Computed values

Formula	Symmetry	Method	Lowest optical phonon frequency at Γ (imaginary shown as negative) [cm⁻¹]
Co4 Fe1	I4/m	r2SCAN	180.3